optB88-vdW run on Al2STe2 (space group Imm2, #44) finished: formation energy per atom = -0.76 eV atom⁻¹
MS-B86bl run on Sb6MoO12 (space group R-3) (remark: doubtful: it includes the strain energy of another functional's geometry) finished: formation energy per atom = -1.27 eV atom⁻¹
DFT (PBEsol) run on Rh7Co (space group I4/mmm, #139) finished: formation energy per atom = 0.03 eV atom⁻¹
r2SCAN+SOC run on KLuTe2 (space group P63/mmc, #194) finished: formation energy per atom = -1.57 eV atom⁻¹